Computed values

## LiAlSi (F-43m)
an independent-particle absorption spectrum (r²SCAN, shifted to HSE06's gap) results
high-frequency dielectric constant ε∞ in the independent-particle approximation: 12.69
long-wavelength birefringence in the independent-particle approximation: 0.000
independent-particle refractive index in the long-wavelength limit: 3.56
spread in the absorption edge across light polarizations: 0.00 eV
computed absorption onset offset E_onset − Eg: 1.81 eV

## Mg3In (Fm-3m), compare: structure
RPBE results
volume V from the Hammer–Hansen–Nørskov functional (RPBE): 23.76 Å³/atom
formation energy computed using the RPBE functional: -0.026 eV per atom

## RbF3 (Cmcm)
r²SCAN+rVV10 results
shear elastic modulus: 10.7 GPa
Young's modulus: 28.4 GPa

## Mg5TaO3N3 (C2/m)
r²SCAN+rVV10 results
enthalpy of formation: -2.19 eV per atom

## ordered LaGa0.5Al0.5O3 (R-3), temperature: 300, grain: 20, mass of: Ga, mass: 27.0
Boltzmann equation in r²SCAN, with Ga's mass set to 27 results
share of κ_lat due to interband phonon tunnelling at 300 K (r2SCAN, Boltzmann equation, mass substitution on one element): 12 %
four-phonon contribution to the total scattering rate of heat-carrying phonons at 300 K with one element's mass modified (BTE, r2SCAN): 14 %
phonon mean free path at 50% cumulative lattice thermal conductivity at 300 K (BTE, r2SCAN, one element's mass changed): 2.8 nm
average lattice thermal conductivity at 300 K for a grain size of 20 nm (BTE, r2SCAN, atomic mass of one element modified): 4.16 W/m-K

## PdTeSe (P3m1)
optB86b-vdW results
cell volume per atom: 22.1 Å³/atom

## AcBeSnH (P3m1)
r2SCAN meta-GGA results
cell volume per atom: 19.9 Å³/atom

## LaSbO4 (Cmc21)
a calculation of effective masses (r²SCAN on HSE06's structure, without spin-orbit coupling) results
hole effective mass in the lightest direction: 1.26 m_0
maximum eigenvalue of the hole effective-mass tensor: 24.69 m_0
energy separation between the highest and second-highest valence bands at the VBM k-point: 0.15 eV
smallest vertical gap to the next band up among states near the conduction band edge: 1.67 eV
minimum energy spacing between the highest and second-highest valence bands near the band edge: 0.00 eV

## LaLuSc2O6 (Pmc21)
r2SCAN meta-GGA results
shear elastic modulus: 84 GPa
Young's modulus: 216 GPa

## CaN4 (P4/mbm)
r2SCAN meta-GGA results
maximum zone-center phonon frequency without the nonanalytic correction: 2027 1/cm
minimum optical vibrational frequency: 147 1/cm
r.m.s. frequency √⟨ω²⟩ of the vibrational modes: 723 1/cm

## BeW2O7 (C2)
r2SCAN meta-GGA results
computed band-gap energy: 3.42 eV

## Ra2LaI4Br3 (P2_1)
r²SCAN+rVV10 results
cell volume per atom: 39.5 Å³/atom